First-principles data

## Sn$_5$Ge$_4$Si$_3$ (space group P3m1)
B1WC results
remark: doubtful
calculated widest gap near the Fermi level: 0.277 eV
calculated gap between filled and empty levels: 0.277 eV

## SrV2O5 (space group P21/m)
GGA-PBEsol results
largest spin moment on one atom: 0.680 μB